Simulation summary

| formula | space group | case | method | remark | result |
|---|---|---|---|---|---|
| 4H-SiC | - | sulfur substituting for carbon, 4H polytype, charge +1, spin 1/2, on the hexagonal site of C, about Cs symmetry, nucleus: C with 4 Si at 1.88 to 1.89 Å, 3.56 Å from the atom with the most spin, mean of 2 alike | r2SCAN on HSE06 geometries | - | net spin on the atom (in its Voronoi cell) 0.004 electrons |
| monoclinic ZrO2 | P21/c | Si on Zr's site next to interstitial O, charge +1, spin 1/2, about C1 symmetry, nucleus: Si with 6 O at 1.73 to 1.87 Å, part of the defect, 1.85 Å from the atom with the most spin | r2SCAN on HSE06 geometries | - | net spin on the atom (in its Voronoi cell) -0.007 electrons |
| β-Ga2O3 | - | germanium substituting for gallium next to nitrogen substituting for oxygen, charge +1, spin 1/2, on the Ga site with 4 O at a mean 1.84 Å and the O site with 3 Ga at a mean 1.87 Å, about C1 symmetry, nucleus: Ga with 4 O at 1.83 to 1.86 Å, 3.42 Å from the atom with the most spin | HSE06 | - | net spin on the atom (in its Voronoi cell) -0.001 electrons; net p spin on the atom (in its PAW sphere) -0.001 electrons |
| zinc-blende SiGe | F-43m | Cd on Si's site, an ordered alloy, charge 0, spin 1, about C3v symmetry, nucleus: Ge with 4 Si at 2.40 to 2.41 Å, 3.81 Å from the atom with the most spin, mean of 6 alike | DD-PBE0 on HSE06 geometries | the ground state is unsure; probably depends on the cell's size | net spin on the atom (in its Voronoi cell) 0.031 electrons |